Simulation summary

Compound; Symmetry; System; Method; Remark; Result
organosilicate glass (SiCOH) with one methyl group to three Si (modelled as Si30C10O55H30); -; reaction Si-CH3 + CH3OH → Si-OCH3 + CH4 of one molecule with one Si-CH3 bond, at one 1.83 Å bond picked for a low transition state, with the attacked Si bonded to 3 O and 1 C, and the leaving C to 3 H and 1 Si at angles of 108°, 112° and 113° to the bond, in the product; r2SCAN+rVV10; the glass is a bond-switching model; distance from the molecule-derived O to the attacked Si site 1.62 Å
zircon-type hafnium silicate; -; oxygen-site fluorine neighboring oxygen-site nitrogen, charge -1, spin 1/2, about Cs symmetry, nucleus: O with 1 Si at 1.64 Å and 2 Hf at 2.07 to 2.34 Å, 2.88 Å from the atom with the most spin, mean of 2 alike; r2SCAN on HSE06 geometries; this charge is never the stable one; "e²qQ/h for ¹⁷O -2.75 MHz; spin density integrated over the atom's Voronoi cell 0.066 electrons"
an extra Ga atom in amorphous WO3; -; charge +3, mean over cells; r²SCAN; "not checked against measurements; a learned potential made the glass; a saddle is unconfirmed; a lower path may be missing"; barrier to diffuse 10 Å from its lowest-energy site 2.54 eV
Ta(NH2)3Br2 + NH3 → Ta(NH2)4Br + HBr (gas-phase protonolysis); -; -; ωB97X-D3(BJ); -; "reaction entropy ΔSr (298 K, 1 bar) 1.5 J/(mol K); ZPE correction to ΔH_rxn -7.9 kJ mol⁻¹"
bixbyite indium oxide; -; indium-site molybdenum, charge +2, spin 1/2, on the In site with 6 O at a mean 2.19 Å, about C2 symmetry, nucleus: In with 6 O at 2.10 to 2.44 Å, 3.44 Å from the atom with the most spin, mean of 2 alike; PBEsol on HSE06 geometries; -; "NQCC of ¹¹⁵In -88.8 MHz; spin density integrated over the atom's Voronoi cell 0.002 electrons"
protolytic cleavage of a ligand from In(CH3)3 by HN(CH3)2 yielding In(N(CH3)2)(CH3)2 and CH4 in the gas phase; -; -; PW6B95-D3(BJ)//ωB97X-D3(BJ); the same calculation in ωB97M-V missed its lab check on activation energies; activation enthalpy at 298 K relative to the separated reactants on the singlet surface 62.1 kJ mol⁻¹
amorphous In-Ga-Zn oxide (In:Ga:Zn = 3:1:1); -; "Zn atom (bonded to 4 O; 2.73 Å from the defect) at an O vacancy with one H 2.1 Å away (charge -1; as H on metal; the missing O was bonded to 1 In and 3 Zn; the metals nearest to the vacant site are Zn at 1.6 Å, Zn at 1.9 Å, In at 2.0 Å, Zn at 2.7 Å and Zn at 3.3 Å)"; LAK on r2SCAN geometries; "such values missed their lab check; a learned potential made the glass; it may ionize in a larger cell; metals trap two of the electrons, and in HSE06 such forms are almost never as stable as charge +1"; electric quadrupole interaction constant C_Q(⁶⁷Zn) 27.8 MHz
amorphous phase of In-Ga-Zn-O with 10:1:1 cation stoichiometry; -; In atom (bonded to 6 O at 2.11 to 2.52 Å), pristine structure from quench run 5; r²SCAN; "such values missed their lab check, which had only other elements; a learned potential made the glass"; "¹¹⁵In quadrupole coupling C_Q (eQV_zz/h) 195 MHz; ηQ 0.81"
amorphous In-Ga-Zn oxide (In:Ga:Zn = 1:4:1); -; O atom (bonded to 1 In and 2 Ga at 1.83 to 2.20 Å), defect-free, quenched sample 3; HSE06 on r2SCAN geometries; "such values missed their lab check; a learned potential made the glass"; C_Q (e²qQ/h) of ¹⁷O 6.07 MHz
WSi2; I4/mmm; C trapped at a vacancy of Si; RPBE on rescaled r2SCAN geometries; not checked against measurements; "log₁₀ cv for 50% C trapping at 100 °C (cv in vacancies per host atom) -34.8; log₁₀ cv for 50% C trapping at 400 °C (cv in vacancies per host atom) -19.3; log₁₀ cv for 50% C trapping at 800 °C (cv in vacancies per host atom) -12.2"
amorphous Ga-Zn mixed oxide with a molar Ga-to-Zn ratio of 5:1; -; "O atom (neighbours Ga at 1.91 Å (which has 4 O), Ga at 1.92 Å (4 O), Ga at 1.95 Å (5 O); 1.63 Å from the defect) at an O vacancy (charge +2; the missing O was bonded to 2 Ga and 1 Zn; nearest metals Ga at 1.8 Å, Zn at 2.4 Å, Ga at 2.5 Å, Ga at 3.2 Å and Ga at 3.5 Å), broadening of 1 eV, energy axis shifted so the ZnO peak matches experiment"; r2SCAN with a full core hole; "such values missed their lab check; a learned potential made the glass"; "O K-edge XANES onset energy at σ = 0.25 Mb 532.50 eV; O K-edge XAS centroid (528–548 eV) 538.75 eV; 1st peak energy in O K-XANES (of 3 peaks) 534.0 eV; absorption peak position E_peak at the O K edge (peak 2 of 3) 537.2 eV; O K-edge XANES peak position (peak 3 of 3) 540.3 eV"
α-cristobalite SiO2(101) with 4.9 single silanols per nm²; -; "reaction Zr-O-H* + Zr(NMe2)4 → Zr-O-Zr(NMe2)3* + HNMe2 (next cycle's ligand exchange; following O-H* + ZrCl4 → O-ZrCl3* + HCl and then O-ZrCl3* + H2O → O-ZrCl2(OH)* + HCl and then O-ZrCl2(OH)* + H2O → O-ZrCl(OH)2* + HCl and then O-ZrCl(OH)2* + H2O → O-Zr(OH)3* + HCl; the grafted Zr is bonded to one O and one OH of the surface), 1.63 nm² cell"; r2SCAN+rVV10; -; length of the newly formed Zr–O bond in the product 2.42 Å